According to r2SCAN, Br3Cl2H3ILi3 (Cm) has a mean nearest-neighbor distance dNN(Cl) of 1.306 Å and a mean nearest-neighbor distance dNN(I) of 1.656 Å.